Relaxed structures from a DFT study of La on Hf's site next to N on O's site in HfO2 (Pca21)

They can include metastable forms and reference structures, such as a clean host or a free molecule. Learned potentials proposed many of the starting structures, and made any amorphous part.

A periodic cell (Hf47LaNO95), relaxed in DD-r2SCAN (21.2% exact exchange):
144
Lattice="-5.2256 -10.0338 5.043 -5.2256 5.0169 -10.086 5.2256 -5.0169 -10.086" pbc="T T T"
Hf -0.184 -1.143 -17.634
O -1.39 -4.819 -16.381
O -1.37 0.23 -16.376
O -3.303 -2.893 -15.798
O -0.701 -2.144 -15.825
Hf -2.445 -6.192 -15.135
Hf 0.163 -3.839 -15.125
Hf -2.442 -1.158 -15.121
O -3.853 -5.24 -13.888
O -1.22 -4.838 -13.877
O -1.18 0.183 -13.857
O -3.709 -0.25 -13.711
O -4.535 -7.876 -13.302
O -1.914 -7.171 -13.31
O -4.558 -2.915 -13.329
O 0.7 -2.879 -13.312
O -1.896 -2.198 -13.315
Hf -2.788 -8.859 -12.603
Hf -5.403 -6.17 -12.621
Hf -0.161 -6.191 -12.611
Hf -2.772 -3.882 -12.635
Hf 2.438 -3.851 -12.606
Hf -0.166 -1.192 -12.613
Hf -2.718 1.189 -12.528
O -1.379 -9.824 -11.355
O -3.99 -5.209 -11.363
O -1.397 -4.82 -11.359
O -3.997 -10.226 -11.349
O 1.217 -5.214 -11.348
O 3.819 -4.823 -11.342
O -1.353 0.174 -11.328
O -3.94 -0.149 -11.232
O -3.372 -2.793 -10.881
O -3.295 -7.887 -10.788
O -0.681 -7.169 -10.793
O -5.877 -7.132 -10.781
O 1.917 -2.862 -10.797
O -0.71 -2.166 -10.788
O -5.933 -2.182 -10.718
O -3.237 2.133 -10.634
Hf -2.434 -11.202 -10.096
Hf -5.053 -8.859 -10.084
Hf 0.174 -8.861 -10.08
Hf -2.43 -6.197 -10.093
Hf 2.762 -6.176 -10.055
Hf -5.051 -3.886 -10.083
Hf 0.167 -3.853 -10.087
Hf -2.432 -1.164 -10.062
Hf -5.055 1.215 -10.046
O -3.817 -10.239 -8.838
O -1.208 -9.851 -8.835
O -3.837 -5.218 -8.849
O 1.373 -5.193 -8.833
O -6.454 -4.809 -8.829
O -1.223 -4.823 -8.844
O 3.989 -4.806 -8.817
O -3.837 -0.197 -8.78
O -6.441 0.205 -8.791
O -1.227 0.218 -8.827
O -1.91 -12.204 -8.28
O -4.523 -7.884 -8.264
O 0.7 -7.882 -8.274
O -7.132 -7.177 -8.302
O -1.918 -7.198 -8.301
O -4.538 -2.861 -8.29
O 0.694 -2.841 -8.286
O -1.921 -2.162 -8.302
O 3.292 -7.158 -8.245
O -7.16 -2.142 -8.24
O -4.553 2.169 -8.215
Hf -0.167 -11.213 -7.57
Hf -2.771 -8.896 -7.592
Hf -5.42 -6.197 -7.588
Hf -0.169 -6.197 -7.559
Hf -8.015 -3.853 -7.568
Hf -2.806 -3.839 -7.599
Hf -5.393 -1.161 -7.558
Hf -0.18 -1.148 -7.594
Hf -2.796 1.196 -7.565
Hf 2.449 -8.863 -7.547
Hf 2.424 -3.84 -7.541
O -1.53 -4.935 -6.39
O -4.005 -10.265 -6.317
O 1.222 -10.242 -6.322
O -1.395 -9.876 -6.323
O 1.299 -5.321 -6.335
O -9.228 -5.21 -6.301
O -4.068 -5.202 -6.343
O -6.63 -4.822 -6.312
O -4.004 -0.189 -6.288
O -1.401 0.309 -6.31
O -0.746 -1.965 -5.854
O -3.318 -7.962 -5.772
O -5.915 -7.18 -5.768
O -0.754 -7.231 -5.793
O -3.3 -2.873 -5.769
O 1.962 -2.79 -5.812
O -0.693 -12.19 -5.741
O -8.534 -2.871 -5.741
O -5.917 -2.142 -5.742
O -3.317 2.165 -5.732
Hf -2.58 -6.212 -5.191
Hf -5.06 -8.889 -5.064
Hf 0.16 -8.872 -5.077
Hf -2.45 -1.138 -5.077
Hf 0.162 -13.879 -5.027
Hf -2.45 -11.206 -5.046
Hf -7.663 -6.162 -5.021
Hf -5.071 -3.836 -5.046
La 0.008 -3.845 -4.885
O -3.834 -10.204 -3.795
O -1.268 -9.75 -3.781
O -9.07 -5.209 -3.78
O -3.907 -5.21 -3.833
O -6.466 -4.798 -3.785
O -3.829 -0.213 -3.767
O -1.245 0.155 -3.778
N -1.396 -5.46 -3.6
O -1.791 -2.359 -3.36
O -4.468 -7.834 -3.265
O -1.906 -12.165 -3.236
O -7.124 -7.144 -3.192
O -4.506 -2.861 -3.223
O -1.924 -6.794 -3.137
O 0.77 -2.854 -2.88
Hf -2.827 -8.866 -2.494
Hf -5.403 -6.166 -2.526
Hf -2.805 -3.917 -2.496
Hf -0.176 -1.157 -2.468
Hf 0.069 -6.277 -2.326
O -3.987 -10.158 -1.313
O -1.385 -9.817 -1.273
O -3.993 -5.217 -1.265
O -1.341 -4.784 -1.189
O -3.309 -7.858 -0.706
O -5.895 -7.142 -0.689
O -3.298 -2.86 -0.713
O -0.695 -2.101 -0.637
Hf -2.432 -11.195 -0.018
Hf -5.078 -8.86 0.008
Hf -2.427 -6.163 0.02
O -3.85 -10.253 1.239
O -3.829 -5.208 1.255
O -4.541 -7.902 1.825

A periodic cell (Hf47LaNO95, charge +2), relaxed in r2SCAN:
144
Lattice="-5.2462 -10.0603 5.0588 -5.2462 5.0301 -10.1176 5.2462 -5.0301 -10.1176" pbc="T T T"
Hf -0.175 -1.169 -17.703
O -1.41 -4.825 -16.434
O -1.415 0.275 -16.444
O -0.707 -2.113 -15.878
Hf -2.447 -6.183 -15.168
Hf 0.121 -3.807 -15.169
Hf -2.488 -1.128 -15.18
O -3.844 -5.242 -13.909
O -1.229 -4.834 -13.91
O -3.844 -0.206 -13.852
O -1.233 0.206 -13.916
O -1.909 -7.209 -13.365
O -4.548 -7.904 -13.333
O -4.555 -2.888 -13.332
O 0.684 -2.854 -13.336
O -1.926 -2.164 -13.342
Hf -2.794 -3.862 -12.659
Hf -2.791 -8.892 -12.633
Hf -5.422 -6.212 -12.64
Hf -0.191 -6.206 -12.642
Hf 2.44 -3.811 -12.619
Hf -0.181 -1.159 -12.648
Hf -2.786 1.168 -12.6
O -4.026 -10.275 -11.373
O -1.394 -9.885 -11.38
O -4.024 -5.232 -11.38
O 1.216 -5.234 -11.402
O -1.407 -4.836 -11.391
O 3.829 -4.834 -11.382
O -1.387 0.195 -11.386
O -4.028 -0.201 -11.349
O -0.7 -7.213 -10.852
O -3.329 -7.909 -10.823
O -5.963 -7.183 -10.792
O -3.314 -2.865 -10.827
O 1.924 -2.873 -10.815
O -5.957 -2.173 -10.814
O -0.686 -2.123 -10.774
O -3.276 2.124 -10.714
Hf 0.149 -3.881 -10.153
Hf -2.465 -11.232 -10.121
Hf -5.077 -8.899 -10.115
Hf 0.171 -8.896 -10.118
Hf -2.446 -6.221 -10.12
Hf 2.783 -6.222 -10.134
Hf -5.036 -3.844 -10.124
Hf -2.486 -1.149 -10.143
Hf -5.081 1.181 -10.099
Hf -7.532 -6.086 -9.955
O -3.852 -10.263 -8.861
O -1.225 -9.87 -8.866
O -3.838 -5.254 -8.853
O 1.39 -5.247 -8.907
O 4.016 -4.85 -8.868
O -1.215 -4.844 -8.872
O -1.279 0.286 -8.905
O -6.396 -4.797 -8.796
O -3.847 -0.21 -8.822
O -6.475 0.19 -8.845
O -1.918 -12.211 -8.296
O -4.542 -7.908 -8.284
O 0.701 -7.907 -8.306
O -7.115 -7.192 -8.27
O -1.905 -7.22 -8.325
O 3.321 -7.193 -8.301
O -4.528 -2.854 -8.304
O 0.691 -2.913 -8.327
O -7.176 -2.161 -8.287
O -1.888 -2.179 -8.326
O -4.551 2.149 -8.249
Hf -0.19 -1.157 -7.872
Hf 2.462 -3.918 -7.701
Hf -0.17 -11.187 -7.581
Hf -2.788 -8.901 -7.614
Hf 2.451 -8.882 -7.581
Hf -0.163 -6.213 -7.58
Hf -2.804 -3.882 -7.639
Hf -5.421 -1.163 -7.592
Hf -2.801 1.164 -7.569
Hf -5.371 -6.213 -7.538
Hf -8.018 -3.825 -7.511
O 1.304 -5.216 -6.386
O -1.523 -4.969 -6.407
O -1.389 -0.083 -6.353
O -4.013 -10.261 -6.33
O 1.224 -10.249 -6.318
O -1.391 -9.848 -6.326
O -9.278 -5.211 -6.274
O -4.054 -5.167 -6.309
O -6.661 -4.843 -6.296
O -4.075 -0.17 -6.299
O 1.873 -2.496 -6
N 0.69 -1.63 -5.94
O -0.695 -12.223 -5.792
O -3.333 -7.898 -5.802
O -3.105 -2.845 -5.797
O -5.908 -2.168 -5.774
O 1.93 -7.894 -5.749
O -5.929 -7.173 -5.732
O -0.683 -7.185 -5.744
O -8.566 -2.853 -5.735
O -3.294 2.115 -5.722
Hf -2.423 -11.24 -5.078
Hf -5.072 -8.872 -5.099
Hf -2.49 -6.238 -5.063
Hf 0.165 -13.899 -5.032
Hf 0.177 -8.881 -5.049
Hf -7.711 -6.205 -5.022
Hf -5.084 -3.859 -5.039
La -0.046 -3.74 -4.989
Hf -2.61 -1.074 -4.989
O -3.844 -10.262 -3.802
O -1.221 -9.886 -3.79
O -9.095 -5.224 -3.77
O -3.884 -5.245 -3.791
O -6.456 -4.819 -3.787
O -3.887 -0.154 -3.765
O -1.264 0.201 -3.795
O -1.359 -4.984 -3.685
O -1.772 -2.268 -3.431
O -1.898 -12.255 -3.293
O -1.907 -7.277 -3.261
O -4.467 -2.812 -3.297
O -4.541 -7.924 -3.241
O -7.188 -7.171 -3.181
O 0.807 -2.787 -3.004
Hf -2.76 -8.865 -2.558
Hf -5.424 -6.219 -2.537
Hf -0.16 -6.23 -2.495
Hf -2.801 -3.894 -2.528
Hf -0.158 -1.125 -2.481
O -4.019 -5.254 -1.265
O -1.395 -9.841 -1.244
O -1.401 -4.834 -1.226
O -4.06 -10.351 -1.149
O -3.335 -7.975 -0.714
O -5.961 -7.241 -0.72
O -3.326 -2.871 -0.749
O -0.705 -2.159 -0.707
Hf -2.455 -6.214 0.01
Hf -5.094 -8.824 0.114
O -3.801 -10.2 1.33
O -3.844 -5.229 1.263
O -4.554 -7.873 1.846

A periodic cell (Hf47LaNO95, charge +1, net moment 1 μB), relaxed in r2SCAN:
144
Lattice="-5.2462 -10.0603 5.0588 -5.2462 5.0301 -10.1176 5.2462 -5.0301 -10.1176" pbc="T T T"
Hf -0.168 -1.178 -17.699
O -1.389 -4.818 -16.45
O -1.401 0.201 -16.402
O -3.325 -2.877 -15.852
O -0.701 -2.162 -15.87
Hf -2.414 -6.176 -15.184
Hf 0.173 -3.861 -15.192
Hf -2.437 -1.185 -15.143
O -3.858 -5.237 -13.906
O -1.221 -4.806 -13.905
O -3.836 -0.197 -13.905
O -1.213 0.197 -13.89
O -1.916 -7.194 -13.371
O 0.696 -2.869 -13.363
O -4.552 -2.88 -13.339
O -1.931 -2.155 -13.325
O -4.485 -7.817 -13.106
Hf -0.185 -6.217 -12.671
Hf 2.435 -3.887 -12.725
Hf -2.8 -8.882 -12.616
Hf -5.43 -6.14 -12.576
Hf -2.782 -3.859 -12.631
Hf -0.161 -1.17 -12.631
Hf -2.788 1.177 -12.624
O 3.727 -4.947 -11.469
O -1.402 -9.857 -11.372
O 1.174 -5.256 -11.4
O -4.021 -5.213 -11.356
O -1.419 -4.841 -11.378
O -4.016 -0.2 -11.379
O -1.4 0.194 -11.368
O -4.035 -10.265 -11.343
O 1.985 -2.971 -10.879
O -5.944 -7.163 -10.762
O -0.708 -7.181 -10.829
O -3.311 -2.869 -10.815
O -5.928 -2.166 -10.845
O -0.67 -2.175 -10.825
O -3.309 2.147 -10.79
O -3.289 -7.934 -10.71
Hf 0.17 -8.862 -10.166
Hf 0.144 -3.92 -10.165
Hf -2.465 -11.227 -10.116
Hf -5.084 -8.883 -10.111
Hf -2.465 -6.211 -10.099
Hf 2.763 -6.23 -10.116
Hf -5.072 -3.846 -10.091
Hf -2.45 -1.172 -10.115
Hf -5.07 1.176 -10.114
O -1.241 -9.81 -8.865
O -3.847 -0.215 -8.855
O -6.461 0.191 -8.86
O -3.848 -10.268 -8.809
O -3.847 -5.236 -8.838
O 1.337 -5.216 -8.848
O 3.904 -4.937 -8.779
O -6.466 -4.835 -8.843
O -1.212 -4.824 -8.84
O -1.265 0.214 -8.846
O 0.9 -2.653 -8.512
O -1.879 -12.24 -8.317
O 0.697 -7.904 -8.32
O -7.179 -7.19 -8.279
O -1.95 -7.186 -8.264
O 3.315 -7.236 -8.285
O -4.529 -2.872 -8.287
O -7.149 -2.169 -8.334
O -1.885 -2.19 -8.303
O -4.56 2.152 -8.281
O -4.558 -7.919 -8.243
Hf -0.074 -11.175 -7.817
Hf -2.871 -8.866 -7.575
Hf 2.458 -8.89 -7.584
Hf -5.435 -6.183 -7.576
Hf -0.192 -6.24 -7.584
Hf 2.441 -3.956 -7.551
Hf -8.017 -3.87 -7.591
Hf -2.79 -3.875 -7.575
Hf -5.408 -1.17 -7.595
Hf -0.23 -1.131 -7.556
Hf -2.81 1.184 -7.596
O 1.205 -10.246 -6.358
O -9.202 -5.283 -6.367
O -1.313 -10.06 -6.31
O -4.02 -5.241 -6.32
O 1.207 -5.248 -6.315
O -1.399 -4.872 -6.313
O -6.623 -4.801 -6.316
O -4.015 -0.192 -6.335
O -1.404 0.203 -6.324
O -4.042 -10.268 -6.25
N -1.115 -11.381 -5.921
O -8.489 -2.762 -5.862
O -3.324 -7.925 -5.755
O -0.738 -7.297 -5.8
O -5.965 -7.159 -5.761
O -3.31 -2.884 -5.772
O 1.909 -2.866 -5.802
O -0.702 -2.194 -5.807
O -3.315 2.159 -5.751
O -5.895 -2.125 -5.749
La 0.001 -13.69 -5.069
Hf -2.465 -6.207 -5.054
Hf -5.078 -3.855 -5.059
Hf -2.456 -1.191 -5.063
Hf 0.202 -8.892 -4.992
Hf -5.126 -8.835 -5.044
Hf -7.742 -6.158 -5.049
Hf 0.17 -3.861 -5.037
Hf -2.894 -11.44 -4.683
O -1.331 -9.882 -3.783
O -3.838 -5.211 -3.812
O -1.211 -4.853 -3.805
O -6.476 -4.82 -3.796
O -3.86 -0.224 -3.821
O -1.218 0.176 -3.819
O -3.986 -10.121 -3.676
O -9.097 -5.22 -3.738
O -1.907 -2.194 -3.28
O -1.791 -12.367 -3.245
O -4.547 -7.824 -3.24
O -7.181 -7.181 -3.211
O -1.917 -7.17 -3.226
O -4.546 -2.876 -3.229
O 0.704 -2.873 -3.237
Hf -2.801 -8.821 -2.489
Hf -5.433 -6.17 -2.527
Hf -0.152 -6.182 -2.528
Hf -2.787 -3.864 -2.55
Hf -0.161 -1.171 -2.512
O -4.015 -5.225 -1.287
O -1.379 -4.825 -1.282
O -4.033 -10.26 -1.237
O -1.42 -9.849 -1.236
O -3.323 -7.887 -0.677
O -5.925 -7.16 -0.663
O -3.323 -2.881 -0.73
O -0.7 -2.164 -0.69
Hf -2.475 -11.234 0.02
Hf -5.083 -8.898 0.003
Hf -2.407 -6.194 -0.026
O -3.811 -5.203 1.205
O -3.85 -10.246 1.256
O -4.563 -7.931 1.861

A periodic cell (Hf47LaNO95), relaxed in r2SCAN:
144
Lattice="-5.2462 -10.0603 5.0588 -5.2462 5.0301 -10.1176 5.2462 -5.0301 -10.1176" pbc="T T T"
Hf -0.186 -1.145 -17.692
O -1.399 -4.83 -16.43
O -1.379 0.233 -16.425
O -0.703 -2.15 -15.874
O -3.315 -2.901 -15.846
Hf -2.455 -6.208 -15.185
Hf 0.164 -3.848 -15.175
Hf -2.452 -1.161 -15.171
O -3.865 -5.256 -13.93
O -1.22 -4.848 -13.918
O -1.181 0.185 -13.9
O -3.721 -0.251 -13.754
O -1.924 -7.19 -13.351
O -4.575 -2.922 -13.371
O 0.701 -2.886 -13.354
O -1.906 -2.205 -13.354
O -4.555 -7.896 -13.343
Hf -5.426 -6.186 -12.663
Hf -0.161 -6.207 -12.653
Hf -2.782 -3.894 -12.677
Hf -0.168 -1.195 -12.656
Hf -2.8 -8.881 -12.645
Hf 2.447 -3.861 -12.648
Hf -2.729 1.192 -12.569
O -4.018 -10.254 -11.383
O -1.389 -9.848 -11.389
O -4.01 -5.226 -11.397
O 1.217 -5.23 -11.382
O -1.406 -4.831 -11.392
O 3.83 -4.834 -11.376
O -1.363 0.176 -11.362
O -3.96 -0.15 -11.266
O -3.38 -2.803 -10.911
O -3.307 -7.907 -10.822
O -5.9 -7.153 -10.816
O -0.682 -7.188 -10.827
O 1.926 -2.869 -10.83
O -0.71 -2.171 -10.82
O -5.952 -2.187 -10.748
O -3.249 2.141 -10.667
Hf -2.443 -11.231 -10.13
Hf -5.073 -8.883 -10.119
Hf 0.175 -8.884 -10.114
Hf -2.439 -6.214 -10.128
Hf 2.774 -6.193 -10.089
Hf -5.069 -3.899 -10.116
Hf 0.168 -3.863 -10.122
Hf -2.441 -1.168 -10.097
Hf -5.075 1.219 -10.079
O -3.828 -10.268 -8.863
O -1.208 -9.875 -8.861
O -3.847 -5.234 -8.875
O 1.383 -5.208 -8.859
O -6.475 -4.82 -8.854
O -1.222 -4.834 -8.87
O -1.228 0.222 -8.853
O 4.009 -4.816 -8.843
O -3.848 -0.201 -8.806
O -6.462 0.207 -8.816
O -1.92 -12.236 -8.306
O -4.542 -7.904 -8.289
O 0.701 -7.902 -8.3
O -7.161 -7.197 -8.328
O -1.927 -7.218 -8.327
O 3.303 -7.178 -8.27
O -4.558 -2.869 -8.313
O 0.695 -2.849 -8.311
O -1.93 -2.167 -8.327
O -7.189 -2.149 -8.265
O -4.573 2.176 -8.24
Hf -0.169 -11.243 -7.596
Hf -2.783 -8.919 -7.618
Hf 2.457 -8.886 -7.572
Hf -5.442 -6.215 -7.613
Hf -0.17 -6.213 -7.585
Hf -8.047 -3.863 -7.594
Hf 2.433 -3.85 -7.568
Hf -2.818 -3.848 -7.625
Hf -5.415 -1.165 -7.584
Hf -0.182 -1.152 -7.621
Hf -2.808 1.199 -7.591
O 1.302 -5.339 -6.354
O -4.087 -5.217 -6.361
O -1.538 -4.947 -6.409
O -4.026 -10.294 -6.335
O 1.222 -10.271 -6.341
O -1.405 -9.901 -6.341
O -9.268 -5.225 -6.318
O -6.66 -4.833 -6.33
O -4.024 -0.191 -6.306
O -1.412 0.314 -6.328
O -0.745 -1.969 -5.871
O -0.694 -12.223 -5.759
O -3.329 -7.982 -5.789
O -5.937 -7.199 -5.785
O -0.754 -7.249 -5.81
O -8.566 -2.878 -5.758
O -3.31 -2.88 -5.786
O 1.97 -2.797 -5.83
O -5.939 -2.148 -5.759
O -3.329 2.173 -5.75
Hf -2.589 -6.227 -5.207
Hf -2.459 -11.236 -5.065
Hf -5.079 -8.913 -5.082
Hf 0.16 -8.895 -5.095
Hf -5.09 -3.846 -5.065
Hf -2.459 -1.139 -5.097
Hf 0.164 -13.915 -5.045
Hf -7.693 -6.177 -5.039
La 0.008 -3.855 -4.901
O -3.846 -10.234 -3.805
O -1.269 -9.774 -3.79
O -9.102 -5.224 -3.789
O -3.919 -5.226 -3.844
O -6.487 -4.808 -3.795
O -3.84 -0.216 -3.777
O -1.247 0.158 -3.789
N -1.398 -5.469 -3.612
O -1.801 -2.365 -3.368
O -4.489 -7.855 -3.273
O -1.916 -12.198 -3.246
O -7.154 -7.163 -3.201
O -4.526 -2.869 -3.233
O -1.934 -6.823 -3.143
O 0.772 -2.858 -2.888
Hf -2.842 -8.89 -2.503
Hf -5.426 -6.182 -2.537
Hf -2.818 -3.927 -2.507
Hf -0.178 -1.158 -2.477
Hf 0.068 -6.297 -2.334
O -4.006 -10.186 -1.317
O -1.394 -9.841 -1.274
O -4.014 -5.232 -1.268
O -1.351 -4.793 -1.192
O -3.321 -7.878 -0.706
O -5.917 -7.161 -0.689
O -3.31 -2.866 -0.715
O -0.696 -2.107 -0.638
Hf -2.44 -11.225 -0.02
Hf -5.098 -8.882 0.006
Hf -2.436 -6.178 0.016
O -3.861 -10.282 1.245
O -3.839 -5.224 1.26
O -4.561 -7.923 1.832
